DFT results

crystal	symmetry	case	method	γ_surf [J/m2]
CdPo	Pnnm	(100) surface	PBEsol	0.15
FeV2S4	C2/m	(20-1) surface	r2SCAN	0.37
MnS2(101)	Pnnm	-	r2SCAN+rVV10	0.78
AlAsO4	I-4	(112) surface	r2SCAN+rVV10	1.33
Mg4Si2O7(OH)2·H2O(010)	Imm2	-	r2SCAN+rVV10	1.05
CuMg8As6(21-31)	P31m	-	r2SCAN	0.68
AlCoMn(100)	P42/mnm	-	r2SCAN	2.04
Cr4MnCu3O12(110)	Im-3	-	r2SCAN	1.27